WSeTe, neutral missing W atom in a sheet, supercell size: 36 atoms
functional: PBEsol
remark: doubtful
work function φ: 4.9 eV

CaCo2P2 (100) (I4/mmm), film thickness 7.6 Å
functional: LDA
work function φ: 4.3 eV

corundum-type Ti2O3 (R-3c), (0001) surface, 7.0 Å film
functional: PBE
work function φ: 3.2 eV
experiment: Ti2O3 (R-3c): work function 3.9 eV (single crystal, (10-12) face, UHV cleaved)

fcc rhodium (311), film thickness 11.4 Å
functional: PBE
work function φ: 4.8 eV
experiment: Rh (fcc, Fm-3m): work function 4.8 eV (photoelectric)